Simulation summary

* Ti2AlB (P63/mmc): r2SCAN mean density of states in a window of roughly ±0.2 eV centred on E_F 0.585 states/eV per atom, arithmetic mean of the Voigt and Reuss shear moduli 81.34 GPa, modulus of elasticity (Hill average) 198.1 GPa, elastic modulus C11 220.1 GPa, elastic modulus C12 76.42 GPa, elastic modulus C13 55.91 GPa